Computed values

amorphous InGaZnO4 of low density (5.53 g/cm³), Ga atom (neighbours O at 1.84, 1.84 and 1.89 Å; H at 1.60 Å; nearest metal Ga at 3.07 Å; 1.6 Å from the defect) at an O vacancy holding one H (charge 0; as H on metal; the missing O was bonded to 1 In, 1 Ga and 1 Zn; nearest metals Ga at 1.7 Å, Zn at 2.2 Å, In at 2.3 Å, Ga at 2.8 Å and Ga at 3.3 Å)
functional: HSE06 on r2SCAN geometries
remark: not checked against measurements; a learned potential made the glass; it may ionize in a larger cell; this method's Ga and In couplings were 30 to 70% too small in two measured radicals; the isotropic part lacks core polarization; this form is never the stable one in HSE06
isotropic hyperfine parameter for ⁶⁹Ga: 289 MHz
⁶⁹Ga hyperfine tensor principal component with the smallest absolute value: 275 MHz
principal ⁶⁹Ga HFCC (middle in magnitude): 275 MHz
⁶⁹Ga HFC tensor principal value of greatest magnitude: 315 MHz